First-principles data

a Ge dangling bond (backed by two Si and one Ge) near the interface of SiO2 on relaxed Si0.25Ge0.75(001), 1.4 Å into the Si0.25Ge0.75 from interface 1, total charge +1, reaction: Ge-H + H in a bond of the channel → bare Ge + H2; HISS (remark: one path at one site in one model; the reactants have a lower arrangement; the same calculation in HSE06 missed its lab check); energy of the initial configuration referenced to the lone neutral dangling bond, a free H$_{2}$ molecule and a hole at the Si$_{0.25}$Ge$_{0.75}$ VBM: 0.06 eV